DFT results

Compound	System	Theory	Remark	Quadrupole coupling C_Q of ¹⁷O [MHz]
InGaZnO4 with an amorphous structure	O atom (bonded to 3 In and 1 Ga; 2.55 Å from the defect) at interstitial H (charge -1; as H on metal; nearest metals In at 1.9 Å, Zn at 2.1 Å, Ga at 2.1 Å, Zn at 2.3 Å and In at 3.1 Å)	HSE06 on r2SCAN geometries	such values missed their lab check; a learned potential made the glass; usually not the lowest form at this charge	1.75